Computed values

AgCdInS3 in I-42d, carriers: holes / HSE06 with spin-orbit coupling where it matters, at 300 K / HSE06 hole DOS mass: 0.95 m_e
kurgantaite SrCaB₅O₉Cl·H₂O / HSE06 with spin-orbit coupling where it matters, at 300 K / HSE06 hole DOS mass: 6.43 m_e